DFT results

C (Fd3̄m), substitutional strontium, net charge: +1, number of unpaired electrons: 3
functional: HSE
remark: from a small supercell, whose images affect the defect strongly
nearest-neighbor Sr–C distance (3 C atoms): 2.03 Å
Sr–C bond-stretching force constant (3 nearest C neighbours): 19.2 eV/Å²
distance between Sr and its 4th closest C neighbour: 2.03 Å
Sr–C stretching force constant for the 4th nearest C atom: 22.1 eV/Å²